Q: What does r2SCAN+rVV10 give for the reaction Ga-O + H2O → Ga-OH + H-O of one molecule with one Ga-O bond in amorphous InGaZnO4 (at one 1.87 Å bond picked as typical, with the attacked Ga bonded to 5 O, and the leaving O to 1 Ga, 2 Zn and 1 In at angles of 103°, 106° and 131° to the bond, at the transition state) (remark: a learned potential made the glass; other bonds change too; the attacked bond doesn't fully break)?
A: The q_Bader(attacked Ga) is 1.95 e, the Bader charge on the leaving O atom is -1.31 e, the Bader charge of the oxygen from the molecule is -1.33 e and the transferred-H Bader charge is 0.61 e.